InGaZnO4 (amorphous, low density, 5.53 g/cm³), Zn atom (with a share of the trapped electrons; neighbours O at 1.94, 2.11 and 2.11 Å; nearest metal In at 2.57 Å; 3.01 Å from the defect) at interstitial H (charge -1; as a hydroxyl; nearest metals Ga at 2.4 Å, Zn at 2.5 Å, Ga at 2.7 Å, In at 2.9 Å and Zn at 3.0 Å)
functional: LAK ΔSCF on r²SCAN geometries
remark: not checked against measurements; a learned potential made the glass; metals trap two of the electrons, and in HSE06 such forms are almost never as stable as charge +1; includes a lasting rearrangement of the glass; without the cell's charged background, about 0.2 eV higher per unit of positive charge
zinc 2p core-level binding energy minus its mean value in the film without defects: -0.23 eV